Calculated properties

r2SCAN-L run on YAlO3 (Pnma), Ir substituting for Al, 1 in 8 finished: computed largest gap near EF = 3.322 eV, computed HOMO-LUMO gap = 3.322 eV
HSE run on ordered ScSe0.5S0.5 (11-20) (P63/mmc), 3.7 Å thick layer finished: density of states within about 0.4 eV of the Fermi energy = 0.500 states/eV per atom
MACE-MPA-0 (machine-learned potential) run on Cs4BaCaCl4IBr3 (Amm2) finished: formation energy per atom = -2.17 eV per atom
HSE12s run on ordered In0.6Al0.4Sb (100) (I-4m2), 4.5 Å thick layer finished: computed lowest direct bandgap = 1.526 eV
GGA-PBEsol run on ordered Hg0.75Zn0.25S (P-43m), neutral Zn_i, 32-atom supercell, elemental reference states finished: formation energy = 0.81 eV
MACE-MPA-0 (machine-learned potential) run on ordered Hf0.5Ti0.5S2 (Imma) finished: Debye temperature from elastic constants = 298.3 K
LDA run on Ca2ScSbO6 (P21/c), (010) surface, 11.3 Å film finished: computed bandgap = 2.56 eV
HISS run on BaZn2Sb2 (I4/mmm), S_Sb, 1-in-10 replacement finished: density of states within about 0.4 eV of the Fermi energy = 0.141 states/eV per atom